Task: estimate the r2SCAN on HSE06 geometries result for a Be atom occupying a Ga lattice site adjacent to a Cl atom occupying an O lattice site in beta-Ga2O3 (charge +1, spin 1/2, on the Ga site with 4 O at a mean 1.84 Å and the O site with 3 Ga at a mean 1.91 Å, about C1 symmetry, nucleus: O with 1 Be at 1.68 Å and 2 Ga at 1.94 to 2.10 Å, with the most spin).
Answer: quadrupole coupling eQVzz/h of ¹⁷O -6.38 MHz and net spin on the atom (in its Voronoi cell) 0.570 electrons

Task: estimate the PBEsol on r2SCAN geometries result for Ge impurity in W (Pm-3n) (remark: the same calculation in r2SCAN missed its lab check on differences between solutes).
Answer: equilibrium activation energy of diffusion by vacancies, from its most stable site 6.09 eV

Q: What does RPBE//r2SCAN+rVV10 give for initially bare Si0.5Ge0.5(100), with buckled dimers (p(2×2)), after adsorbing 3.3 Cl per nm² (1.23 nm² cell) (remark: one random arrangement of the alloy; r2SCAN+rVV10 missed its lab check on level shifts)?
A: The shift of the vacuum level from the unmodified surface (against the potential deep in the slab) is 0.64 eV.

Task: estimate the rev-vdW-DF2 result for adsorbed CH3 on the Si-terminated tetragonal-phase MoSi2(112) slab with a preadsorbed C6H6 coverage of 1.8 nm⁻² (1.65 nm² surface supercell) (remark: this method missed its lab check on clean surfaces; an adsorbed state may be short-lived).
Answer: adsorption energy (negative if bound) -2.58 eV